Calculated properties

According to rev-vdW-DF2, an ordered monolayer of the carboxylic acid C12H25NO2 (R-COOH → RCOO* + H*, R = 11-aminoundecyl, H* on a surface anion) on adsorbate-free rutile-type SnO₂(110) (2.33 × 10¹⁴ molecules/cm², 1 per cell) (remark: this kind of calculation missed its lab check; sensitive to the slab's thickness; such tilts were far too large) has a polar angle of the tail axis measured from the substrate normal of 67 °.
According to DFT-HSE06, a Ba dopant on a Zr site (BaZr) in monoclinic zirconium(IV) oxide (charge -1, spin 1/2, about C1 symmetry, nucleus: Zr with 7 O at 2.01 to 2.74 Å, 2.74 Å from the atom with the most spin) (remark: this charge is never the stable one; the isotropic part is numerically unsure by about 3 MHz; the isotropic part lacks core polarization) has an isotropic hyperfine parameter a for zirconium-91 of 9.98 MHz.
At the TASK on r²SCAN+rVV10 geometries level, a shorted capacitor of polar (Pca21) ZrO2 (001) between Mo(110) electrodes (8 cation planes thick, bcc Mo strained to fit the film, abrupt single-domain model, polarization counted from cubic fluorite, with 1/2 N added for each outermost cation at its top interface, polarized away from the top interface) (remark: not checked against measurements) shows an n-type Schottky barrier shift at the top interface with respect to the stoichiometric case of 0.12 eV.
At the r²SCAN + one-dimensional multiphonon theory with HSE06 coupling level, the Ge–vacancy complex (GeSi–VO) in alpha-quartz silicon(IV) oxide (P3₂21) (net magnetization 1 μB (q = +1), 0 μB (q = 0), metastable geometry for q = 0) (remark: one charge is never the lowest (negative U); other routes probably dominate; such values missed their lab check badly, and real capture can be far faster) shows a direct multiphonon electron capture cross-section at 300 K, charge state +1 of 1.1e-21 cm².
At the r²SCAN with half a core hole level, an O atom (neighbours In at 2.04 Å (which has 5 O), In at 2.09 Å (6 O), In at 2.12 Å (5 O)) in amorphous In-Zn oxide (In:Zn = 2:1) (defect-free, quenched sample 3, rearranged to a lower form, 1 eV broadening, energy scale calibrated to ZnO's measured peak) (remark: not checked against measurements; a learned potential made the glass) shows an absolute height of the 1st of 3 peaks in the oxygen K-edge absorption spectrum of 1.13 Mb, a cross section at the 2nd of 3 maxima in the O K-edge NEXAFS of 0.68 Mb and a σ_peak (O K-edge XAS, peak 3 of 3) of 0.79 Mb.
According to PW6B95-D3(BJ)//ωB97X-D3(BJ), the reactant complex of the gas-phase protolysis ScCp3 + N2H4 → Sc(NH2NH)Cp2 + CpH (singlet state) (remark: not checked against measurements) has an enthalpy at 298 K with respect to the infinitely separated reactants of -60.0 kJ/mol.
At the r²SCAN-D4//ωB97X-D3(BJ) level, the gas-phase dissociative ionization e⁻ + Zr(NMe2)(OH)2 → Zr(OH)2 + NMe2⁺ (rearranged) + 2 e⁻ (remark: not checked against measurements; a ground state's spin is unsure) shows a thermochemical threshold at 0 K of 9.86 eV.
According to DD-PBE0 on HSE06 geometries, the Ca–N complex (CaHf–NO) in monoclinic hafnium(IV) oxide (charge +1, spin 1, on the O site with 3 Hf at a mean 2.08 Å, about C1 symmetry, nucleus: Hf with 7 O at 2.03 to 2.36 Å, 3.13 Å from the atom with the most spin) has a Voronoi spin population of the atom of 0.014 electrons.
At the DFT-r2SCAN level, an O atom (bonded to 2 In and 2 Ga; 3.94 Å from the defect) at an O vacancy with one H 2.1 Å away (charge -1; as H on metal; the missing O was bonded to 2 Ga and 1 Zn; the metals nearest to the vacant site are Ga at 1.4 Å, Ga at 1.4 Å, Zn at 2.1 Å, In at 3.1 Å and Zn at 3.1 Å) in amorphous In-Ga-Zn-O (In:Ga:Zn = 1:1:2) (remark: such values missed their lab check; a learned potential made the glass; metals trap two of the electrons, and in HSE06 such forms are almost never as stable as charge +1) shows a nuclear quadrupole coupling constant C_Q of ¹⁷O of 3.99 MHz and an electric field gradient asymmetry parameter of 0.53.
At the DD-RSH-CAM level, an Er dopant on an Al site (ErAl) in ordered Ga₀.₁₂₅Al₀.₈₇₅N (Cm) (chemically ordered alloy, 2a site, 4 N neighbors, mean bond length 1.90 Å) shows a distance between Er and its nearest neighbor N in the +1 charge state of 2.14 Å, a Δr(Er) from the lattice site, q = +1 of 0.15 Å, a distance between Er and its nearest neighbor N in the 0 charge state of 2.15 Å and a Δr(Er) from the lattice site, q = 0 of 0.06 Å.
According to r²SCAN+rVV10, the reaction Al-O + H2 → Al-H + H-O of one molecule with one Al-O bond in amorphous phase of Zr₂Al₂O₇ (one reaction site chosen for a low transition state: 1.81 Å bond, attacked Al 5-fold coordinated by O, leaving O linked to 1 Al and 2 Zr, making angles of 101° and 125° with the bond) (remark: a learned potential made the glass) has a ZPE correction to the energy of the reactant complex (relative to the isolated molecule and pristine glass) of 0.20 eV.
At the r²SCAN+rVV10 level, a gain peak (mostly the antisymmetric deformation of CH3 bonded to N; the 3rd highest in wavenumber of 3 such) in the infrared difference spectrum (after less before, reacting groups only, field normal to the surface, 20 cm-1 line width) of the step Hf(NMe2)4 → Hf(NMe2)3* + NMe2* on pristine Ru(0001) slab (lateral cell size 1.0 nm²) (remark: not checked against measurements; the product may have lower forms) shows an IR intensity increase ΔI per cell, as one line of the same peak height of 1.6 km/mol.
At the harmonic transition-state theory on RPBE//rev-vdW-DF2 level, the reaction Ru(C6H6)(chd)* → Ru(C6H6)* + chd* on Al-terminated RuAl(100) precovered with 1.9 CH3CH(CH2)CH3 per nm² (1.61 nm² cell, chd: 1,3-cyclohexadiene) (remark: no saddle, and the path may rise further; may be too fast, as any rise to the separated fragments isn't counted) shows a base-10 logarithm of the reaction probability per incident gas molecule at 300 °C, if not blocked by the layer of -42.6.
According to DFT-PBEsol, randomly placed V atoms on Rh sites in Rh (Fm-3m) (2.9 per 100 lattice sites) has a density of states at the Fermi level of 1.2 states/(eV atom).
According to DFT-r2SCAN, Cu on B's site in zinc-blende BP (F-43m) (charge -2) has a d(Cu–P) for the 4 closest P atoms of 2.11 Å and a Cu–P bond-stretching stiffness for each of the 4 P atoms closest to Cu of 10.6 eV/Å².
According to rev-vdW-DF2 on r²SCAN+rVV10 geometries, the reaction Zn-O + H2 → Zn-H + H-O of one molecule with one Zn-O bond in amorphous InGaZnO4 (at one 1.99 Å bond picked as typical, with the attacked Zn bonded to 4 O, and the leaving O to 3 Zn and 1 In at angles of 107°, 108° and 126° to the bond) (remark: the same calculation in r2SCAN+rVV10 missed its lab check on reaction energies; a learned potential made the glass; other bonds change too; the search is unsure in glasses with a metal; reducing the cations instead may be far more favourable) has an energy of reaction from the separated gas molecule and glass, negative when energetically favored of 1.37 eV.
According to DFT (LDA), w-Zn₀.₆₇Mg₀.₃₃O with 12.5% Sc and 6.25% compensating vacancies on the cation sublattice (stress-free, Zn₂₃Mg₁₆Sc₆O₄₈ SQS supercell, one configuration) (remark: not checked against measurements) has a cell parameter a of 3.303 Å and a cell parameter c of 4.879 Å.
At the RPBE//r²SCAN+rVV10 level, the etch step (*Si)SiCl3 + H2O(g) → *SiH + SiCl3(OH)(g) (H2O breaking the last Si-Si back bond; once the site has reacted with 2 Cl2) on silicon (100) surface in the 2×1 reconstruction with one chlorine atom at each end of every dimer (periodic slab with a lateral area of 1.18 nm²) (remark: r2SCAN+rVV10 missed its lab check on barriers; includes the strain of a crowded layer; the saddle covers only part of the step; the saddle may be that of another motion) shows an activation energy from the adsorbed state of 0.29 eV, a ΔE_TS vs. isolated reactants of 0.77 eV and an overall activation energy (maximum energy rise from any state to any later state, desorption included) of 0.77 eV.
According to a mean-field microkinetic model on RPBE//rev-vdW-DF2 (worse than guessing on published processes), thermal ALD of HfSi with HfCl₄ precursor followed by SiH₂Cl₂ co-reactant on HfSi(210) (Si termination, cell with b < c < a) (doses: 10 Pa for 2 s then 100 Pa for 10 s, with 5 s purges) (remark: this model missed its lab check; some by-products' volatility is assumed; no growth of HfSi; that may be false, as this functional puts deposition too far uphill) has a net GPC (Hf, 400 °C) of 0.00 atoms/nm² and a net GPC (Si, 400 °C) of 0.00 atoms/nm².
According to HSE06 (partly with r²SCAN force constants) + T-matrix, a Co interstitial defect (Coᵢ) in 4H-carborundum (4H, q = +1, S = 2/2) (remark: not checked against measurements; the defect's scattering is probably a little low; a charged defect's resonance can depend on the cell's size; leaves out scattering by the defect's spin or reorientation) has a lowest resonant phonon-scattering frequency, sharp or broad, from the scattering phase shifts of 5.3 THz.
According to HSE06 ΔSCF, a Si atom (bonded to 3 O at 1.58 to 1.68 Å and 1 Si at 2.33 Å; 1.4 Å from the defect's centre; 1.6 Å into the amorphous SiO2 from the interface) at an O vacancy (charge 0; 2.0 Å into the amorphous SiO2 from the interface) in a stack of heterostructure of SiO₂ on 4H-SiC with (112̄0) substrate orientation (remark: atoms' shifts narrowly missed their lab check; one small model of the interface; the frozen core made Si's shifts 12% too large in test molecules; includes this model's interface dipole) has a Si 2p binding energy minus its average over interior sites of the 4H-SiC without the defect of 1.19 eV.
At the r²SCAN ΔSCF on r²SCAN+rVV10 geometries level, a C atom (bonded to H and C, and to 3 Mo of the surface; one of 2 alike) of intact adsorbed C2H2 on pristine molybdenum (110) substrate (surface coverage 0.89 nm⁻²) (remark: not checked against measurements) shows a C 1s CLS (ref. C bonded to H and C in gaseous C₂H₂, work function of the adsorbate-free surface added) of -3.19 eV, an initial-state part of the C 1s shift (relative to C bonded to H and C in gaseous C2H2, after adding the adsorbate-free surface's work function) of 1.11 eV and a final-state (screening) part of the C 1s shift (relative to C bonded to H and C in gaseous C2H2, after adding the adsorbate-free surface's work function) of -4.30 eV.
At the optB88-vdW//rev-vdW-DF2 level, the reaction Ir(C2H4)2(Cp)* → Ir(C2H4)(Cp)* + C2H4* on Ir(211) precovered with 7.7 NH per nm² (1.82 nm² cell) (remark: the same calculation in rev-vdW-DF2 missed its lab check on clean surfaces' barriers; the barrier may be too high, as the path starts above the reactants' lowest state; DFT didn't follow the whole path) shows a transition-state energy relative to the gas-phase reactant of -0.61 eV.
According to rev-vdW-DF2, an ordered monolayer of the alcohol C18H38O (R-OH → RO* + H*, R = octadecyl, H* on a surface anion) on bare w-ZnO(101̄0) (3.98 × 10¹⁴ molecules/cm², 2 per cell) (remark: this kind of calculation missed its lab check; such tilts were far too large; protons moved, so the layer isn't quite the equation's product) has an average chain tilt angle with respect to the surface normal of 47 °.
At the r²SCAN+rVV10 with HSE06 band edges level, interstitial Mo in Al2SbAs (P-4m2) (an ordered alloy, in the growth that favours it most, with chemical potentials relative to the elements of -0.18 eV for Mo) (remark: a lower state may be missing; the defect may not keep this charge in a larger cell; an unsure finite-size correction; not checked against measurements) shows a ΔE_f(q = +3) with the Fermi energy at the VBM of 1.84 eV.
At the PBEsol ΔSCF on r²SCAN+rVV10 geometries level, a surface Ta atom (bonded to 3 N, and to Cl and Mo of the adsorbate; 0.1 Å above the adsorbate-free surface's top heavy atom) beside reacted MoCl5 (split into Cl2Mo (on Ta) and 3 × Cl (on Ta)) on bare θ-TaN(0001), ending in Ta (surface coverage 1.12 nm⁻²) (remark: its lab check passed, but had no case like this; the surface is metastable, as it has a lower form; other products may be lower) shows a ΔE_B(Ta 4f7/2) relative to the substrate line of -0.50 eV.
According to r²SCAN with a full core hole, an O atom (neighbours Ga at 1.89 Å (which has 4 O), Zn at 1.96 Å (4 O), Zn at 2.07 Å (4 O), In at 2.38 Å (3 O); 3.18 Å from the defect) at an O vacancy (charge 0; the missing O was bonded to 2 In and 2 Zn; nearest metals In at 1.6 Å, Zn at 1.8 Å, In at 2.3 Å, Zn at 2.5 Å and Zn at 3.4 Å) in amorphous In-Ga-Zn oxide (In:Ga:Zn = 2:1:3) (1 eV broadening, energy scale calibrated to ZnO's measured peak) (remark: such values missed their lab check; a learned potential made the glass) has an oxygen K-edge XAS onset (0.25 Mb cross-section threshold) of 531.94 eV, an O K-edge absorption centroid position in the 528–548 eV window of 538.49 eV, an O K-edge NEXAFS peak position (1st of 3) of 535.3 eV, a position of the 2nd of 3 oxygen K-edge absorption peaks of 539.5 eV and an energy of the 3rd of 3 absorption maxima at the oxygen K edge of 546.6 eV.
According to r²SCAN ΔSCF on HSE06 geometries, a Ge atom (bonded to 3 Si at 2.41 to 2.65 Å and 1 Ge at 2.45 Å; 2.1 Å from the defect's centre; 0.9 Å into the Si0.5Ge0.5 from the interface) at a Ge vacancy (charge -2; 2.1 Å into the Si0.5Ge0.5 from the interface) in a stack of pseudomorphic Si0.5Ge0.5 on Si(001) (remark: atoms' shifts narrowly missed their lab check; one small model of the interface) has a Ge 2p BE shift (reference: mean line position inside defect-free Si₀.₅Ge₀.₅) of -0.84 eV.
At the DFT-r2SCAN level, the N_Ni–N_Ni pair (both N atoms off-center) in nickel monosilicide (Pnma) (MnP structure type, 96-site cell, pair separation 2.60 Å (site separation 2.65 Å), no common host neighbour, one N with 3 Si neighbours, the other N with 3 Si and 1 Ni neighbours) (remark: not checked against measurements; may include binding to the vacancy beside N; the interaction reaches far, so further shells and periodic images may matter) shows a binding energy (positive for attraction) of 1.636 eV.
At the optB88-vdW on rev-vdW-DF2 geometries level, an ordered monolayer of the carboxylic acid C13H26O2 (R-COOH → RCOO* + ½ H2, R = dodecyl) on bare (110) surface of NiAl (4.33 × 10¹⁴ molecules/cm², 1 per cell) (remark: not checked against measurements) shows an average reaction energy per adsorbate (uncoated surface and gas as reference, negative = favourable) of -3.04 eV.
According to TASK, interstitial O near the interface of amorphous Al2O3 on amorphous In3GaZn2O8 (3.4 Å into the amorphous In3GaZn2O8 from interface 2, bonded to 1 In + 1 O + 1 Zn at charge 0, bonded to 1 In + 2 Zn at charge -2) (remark: one site in one model; the glass itself may hold the carrier; the defect moves or rebonds away from this site; not converged with the cell's size; its depth differs with its charge; the same calculation in HSE06 missed its lab check) has a (0/-2) charge transition level above the a-In₃GaZn₂O₈ VBM of 0.46 eV.
At the r²SCAN+rVV10 on r²SCAN geometries level, an extra Ta atom in organosilicate glass (SiCOH) with two methyl groups to three Si (Fermi level at mid-gap) (remark: not checked against measurements; the glass is a bond-switching model; a higher charge may be more stable) shows an equilibrium charge state of 1 e.